Calculated properties

LAK on r2SCAN geometries gives a Ga atom (bonded to 4 O; 3.83 Å from the defect) at an O vacancy (charge +2; the missing O was bonded to 3 Ga; nearest metals Ga at 2.0 Å, Ga at 2.1 Å, Ga at 2.2 Å, In at 3.2 Å and Ga at 3.7 Å) in amorphous In-Ga oxide (In:Ga = 1:2) (remark: such values missed their lab check; a learned potential made the glass; includes a lasting rearrangement of the glass) a quadrupole interaction constant C_Q of the ⁷¹Ga nucleus of -15.5 MHz.

r2SCAN+rVV10 gives the reaction 1/2 Br2(g) → Br(surface) on Mo(211) surface carrying 1.0 adsorbed bromine atoms per nm², with no termination before adsorption (0.97 nm² supercell) (remark: this method missed its lab check; r2SCAN+rVV10's magnetism here may be an artefact) a mean ΔE_rxn from zero up to this coverage of -3.26 eV.

LAK with a full core hole on r2SCAN geometries predicts that an O atom (of a hydroxyl; neighbours Ga at 1.94 Å (which has 5 O), Ga at 2.03 Å (6 O), Zn at 2.10 Å (4 O); H at 0.973 Å; 0.97 Å from the defect) at interstitial H (charge +1; as a hydroxyl; nearest metals Ga at 2.5 Å, Zn at 2.6 Å, Zn at 2.7 Å, Ga at 2.8 Å and Zn at 3.0 Å) in amorphous gallium zinc oxide with an atomic Ga:Zn ratio of 1:2 (remark: such values missed their lab check; a learned potential made the glass; includes a lasting rearrangement of the glass) has an O K-edge absorption onset shift relative to the same atom without the defect of 1.58 eV and an O K-edge NEXAFS centroid shift referenced to the same atom without the defect of 0.61 eV.

CCSD(T)//ωB97X-D3(BJ) predicts that the WCl4(OH2)⁻ + O dissociation channel of electron attachment to an isolated WOCl4(OH2) molecule (remark: not checked against measurements; a large triples correction) has a thermochemical threshold E_th(0 K) of 3.87 eV.

r2SCAN+rVV10 predicts that the etch step *RuF3 + *F → RuF4(g) (the Ru is an adatom, and takes F from the terrace) on Ru(10-10) with 1.1 F/nm² on the terrace (0.92 nm² supercell) (remark: not checked against measurements; a higher saddle may lie on the way; r2SCAN+rVV10's magnetism here may be an artefact; the initial surface has a lower form) has a barrier height of 0.10 eV.

r2SCAN+rVV10 predicts that an N atom (in C6H19AlN3; bonded to 2 C and Al; accepting an H bond from O) of reacted Al(NMe2)3 (turned into C6H19AlN3 (with H from the slab, on O)) on Si(100)-(2×1) slab with one OH at the same end of every dimer in a row and one H at the opposite end (adsorbate coverage of 0.85 per nm²) (remark: the surface is metastable, as it has a lower form; other products may be lower) has a minimum N–C bond length of 1.45 Å, a distance from N to its farthest bonded C neighbor of 1.46 Å, a d_N-Al of 1.83 Å, a d(H···A) of the H-bond accepted from O of 1.87 Å and a vertical offset Δz from the highest non-H atom of the pre-adsorption surface of 1.8 Å.

r²SCAN predicts that a Zn atom (bonded to 5 O at 1.97 to 2.21 Å) in melt-quenched amorphous InGaZnO4 (quench rate 3 K/ps) (defect-free, melt-quenched sample 6) (remark: such values missed their lab check; a learned potential made the glass) has a ⁶⁷Zn quadrupole coupling constant (C_Q) of 12.1 MHz and an asymmetry parameter η of the electric field gradient tensor of 0.72.

rev-vdW-DF2 gives nickel adatom on a single layer of GaTe in vacuum, with no substrate (remark: the same atoms are lower as another defect; not checked against measurements) a neutral defect formation energy referenced to fcc Ni of 1.61 eV.

G0W0@ωB97X-D3(BJ)//ωB97X-D3(BJ) predicts that gaseous SiH2(OMe)2 (name: dimethoxysilane) (remark: not checked against measurements) has an ionization energy of occupied level 12, counted from the highest, degenerate levels grouped of 22.8 eV and an ionization energy of occupied level 13, counted from the highest, degenerate levels grouped of 31.4 eV.

r2SCAN+rVV10 predicts that the reaction OH* + N2H4 → NHNH2* + H2O (surface group's replacement) on hydroxylated anatase TiO2(001) surface with a terminal OH density of 4.7 nm⁻² (1.28 nm² supercell) (remark: not checked against measurements; a barrierless path may exist) has an E_a from the adsorbed state of 0.77 eV, a saddle-point energy relative to the separated reactants of -0.35 eV, an energy barrier of the reverse surface reaction, from adsorbed products of 0.06 eV and an overall energy barrier including desorption (largest rise from any state to a later one) of 1.44 eV.

r2SCAN + T-matrix and Boltzmann transport predicts that Ca on C's site in C (Fd-3m) (charge +2, 2 unpaired electrons, no free-carrier scattering, 1e20 defects/cm³, 300 K, relaxation-time approximation) (remark: this method missed its lab check on dopants that give free carriers; leaves out scattering by the defect's spin or reorientation; may not be converged in the phonon mesh; rough, as its spin state depends on the k-points) has a frequency below which phonons carry 50% of the heat of 10 THz and a MFP below which phonons contribute 50% of the lattice thermal conductivity of 200 nm.

GGA-PBEsol gives the band of the twist of NH2 bonded to Hf and Si (mixed with the rock of NH2 bonded to Hf and Si; the lower in wavenumber of 2 such; one mode per cell) at the reacting site after the step N-H* + N-Hf(NH2)3* → (N)2Hf(NH2)2* + NH3 (earlier: HfCl4 binds at N-H and loses Cl as HCl, then NH3 replaces the grafted group's Cl with NH2, releasing HCl (three times)) on β-phase Si3N4 (0001) surface with areal densities of 6.0 NH2/nm² and 6.0 NH/nm² (1.5 nm² surface cell) (remark: such values missed their lab check in r2SCAN+rVV10; the product may have lower forms) a harm. freq. of 872 cm^-1.